- Ca2SrI6 in P-62m, hexagonal: vdW-DF2 ΔHf -1.9 eV per atom
- KLiGeCl6 in F-43m: HSE lowest zone-center optical phonon frequency (negative if imaginary) -181.1 cm^-1
- Au3Cu5 in Cmmm, orthorhombic, (001) biaxial strain, ε∥ = +2.4%, ε⊥ = 0: r²SCAN lowest zone-center optical phonon frequency (negative if imaginary) 58.56 cm^-1
- IrNiSi4 in R-3m, rhombohedral: r²SCAN lattice constant a 3.916 angstrom, length of lattice vector c 19.22 angstrom, crystal density 7.087 g/cm^3, average nearest-neighbor distance ⟨dNN⟩ 2.363 angstrom
- GeS2 in I-42d, tetragonal: LDA (remark: doubtful: it relaxed to a cell whose proportions differ from the given one's by over 8%; without LO-TO splitting) highest Γ-point phonon frequency 400 cm^-1
- PbZrO3 in Imma, orthorhombic: HSE crystal density 8.172 g/cm^3, average nearest-neighbor distance ⟨dNN⟩ 2.200 angstrom, lattice constant a 5.847 angstrom, length of lattice vector b 8.185 angstrom, length of lattice vector c 5.883 angstrom, average distance from the Pb site to its 5 nearest neighbors 2.613 angstrom; vs measured: PbZrO3 (Pbam): density 8.3 g/cm³
- ZnCdS2 in P-4m2, tetragonal: WC computed E_gap 1.3 eV
- SrAcGaO4 in I4mm, tetragonal: GGA-PBEsol Debye temperature ΘD from the average sound velocity 408.6 K